vacuum-separated ZrO2 (101) slab containing 5 cation planes and constructed from the tetragonal structure (space group P42/nmc), indexed using lattice parameters 3.6, 3.6 and 5.2 Å, applied biaxial strain of -1.5%, nothing adsorbed | r²SCAN+rVV10 (remark: not checked against measurements) | average bond distance in metal layer 1 counting inward from the surface (mean of top and bottom): 2.166 Å | average bond distance in metal layer 2 counting inward from the surface (mean of top and bottom): 2.163 Å | average bond distance in metal layer 3 counting inward from the surface (mean of top and bottom): 2.162 Å
a free-standing (201) film of 7 cation layers cut from antipolar orthorhombic (Pbca) Hf0.5Zr0.5O2, indexed on a 10.0 × 5.2 × 5.1 Å cell, Hf and Zr in alternate planes, bare | r²SCAN+rVV10 (remark: not checked against measurements) | average bond distance in metal layer 1 counting from the face with the higher vacuum energy: 2.054 Å | average bond distance in metal layer 2 counting from the face with the higher vacuum energy: 2.138 Å | average bond distance in metal layer 3 counting from the face with the higher vacuum energy: 2.159 Å | average bond distance in metal layer 4 counting from the face with the higher vacuum energy: 2.155 Å | average bond distance in metal layer 5 counting from the face with the higher vacuum energy: 2.155 Å | average bond distance in metal layer 6 counting from the face with the higher vacuum energy: 2.132 Å
unsupported 5-cation-layer (111) slab cleaved from ferroelectric o-HfO2 (Pca21), polarization along c, fluorine substituted for oxygen 2:1 on both surfaces, 1 O replaced per surface per 45 Å² cell | r²SCAN+rVV10 (remark: not checked against measurements) | average bond length in cation layer 1 from the positive polar surface: 2.105 Å | average bond length in cation layer 2 from the positive polar surface: 2.123 Å | average bond length in cation layer 3 from the positive polar surface: 2.121 Å | average bond length in cation layer 4 from the positive polar surface: 2.118 Å | average bond length in cation layer 5 from the positive polar surface: 2.093 Å